- amorphous indium gallium oxide with an atomic In:Ga ratio of 2:1, O atom (bonded to 2 In and 2 Ga; 2.58 Å from the defect) at an O vacancy (charge 0; the missing O was bonded to 1 In and 2 Ga; nearest metals Ga at 1.5 Å, In at 2.1 Å, Ga at 2.1 Å, In at 3.0 Å and In at 3.5 Å): HSE06 on r²SCAN geometries (remark: such values missed their lab check; a learned potential made the glass) C_Q(¹⁷O) -2.34 MHz
- amorphous gallium zinc oxide with an atomic Ga:Zn ratio of 5:1, O atom (bonded to 2 Ga and 1 Zn at 1.83 to 1.93 Å), quenched structure 7, no defects: HSE06 on r²SCAN geometries (remark: such values missed their lab check; a learned potential made the glass) C_Q(¹⁷O) 5.93 MHz